Task: estimate the r2SCAN+rVV10 with HSE06 band edges result for the tetragonal CdSnP2 (110)/orthorhombic Ag2SeO4 (011) heterointerface.
Answer: valence offset (film less substrate) 1.34 eV and conduction offset (film less substrate) 0.501 eV

Q: What does r2SCAN+rVV10 with HSE06 band edges give for the tetragonal AgAlS2 (110)/cubic ZnS (110) heterointerface?
A: The valence offset (film less substrate) is 0.250 eV and the conduction offset (film less substrate) is 0.0381 eV.

Q: What does r2SCAN+rVV10 with HSE06 band edges give for the tetragonal ThOTe (001)/zircon-type HfSiO4 (110) heterointerface?
A: The valence offset (film less substrate) is 3.92 eV and the conduction offset (film less substrate) is -2.83 eV.

Task: estimate the r2SCAN+rVV10 with HSE06 band edges result for the hexagonal SrP (10-10)/cubic CaSe (100) heterointerface.
Answer: valence offset (film less substrate) 1.28 eV and conduction offset (film less substrate) -0.426 eV

Task: estimate the r2SCAN+rVV10 with HSE06 band edges result for the cubic Li2Te (110)/tetragonal CuInS2 (110) heterointerface.
Answer: valence offset (film less substrate) -0.129 eV and conduction offset (film less substrate) 1.60 eV

Task: estimate the r2SCAN+rVV10 with HSE06 band edges result for the tetragonal AlGaAs2 (100) [zincblende (110)]/orthorhombic CsS (011) heterointerface.
Answer: valence offset (film less substrate) 0.232 eV and conduction offset (film less substrate) -0.721 eV

Q: What does r2SCAN+rVV10 with HSE06 band edges give for Pna21 BeSiN2(100) on P42/mnm TiO2(101), fit 3?
A: The valence offset (film less substrate) is 0.418 eV and the conduction offset (film less substrate) is 3.55 eV.

Q: What does r2SCAN+rVV10 with HSE06 band edges give for F-43m CdS(110) on Cmcm CaPtO3(110)?
A: The valence offset (film less substrate) is -0.843 eV and the conduction offset (film less substrate) is -1.84 eV.